First-principles data

Calculations on Br bound to a monovacancy in Mo in Im3̄m, No. 229 (relative to the vacancy-free host, Br adjacent to 14 Mo, HBr as Br source and H₂ as by-product) with r2SCAN (remark: not checked against measurements) yield a solution energy without ZPE correction of 4.03 eV and an E_sol (with ZPE) of 4.02 eV.
Calculations on substitutional Na on the Ta site in TaSi₂ in P6₂22, No. 180 (rich limits from the elemental reference phases or the onset of spontaneous vacancy formation, neglecting secondary compound phases) with optB86b-vdW on r²SCAN geometries (remark: not checked against measurements) yield a Na impurity formation energy in the Ta-rich limit, referenced to bulk Na of 3.58 eV and a Na impurity formation energy in the Si-rich limit, referenced to bulk Na of 2.22 eV.
With r²SCAN+rVV10, we obtain for one CO2 molecule in low-density amorphous SiO₂ network (lowest-energy solute site in one amorphous cell, centred 3 Å from the nearest atom of the solute-free host, minimum solute–host separation r(C–O) = 3.01 Å) (remark: not checked against measurements; the glass is a bond-switching model) a solution energy E_sol (gas-phase reference, negative = bound) of -0.44 eV and a zero-point correction to the dissolution energy of 0.02 eV.
Calculations on one Ar atom in amorphous GeS2 (at one cell's lowest site, centred 3.35 Å from the nearest atom of the undisturbed glass, closest contact Ar to S 3.40 Å) with PBE0-D3(BJ) on r²SCAN+rVV10 geometries (remark: not checked against measurements; a learned potential made the glass) yield a solution energy E_sol (gas-phase reference, negative = bound) of -0.18 eV.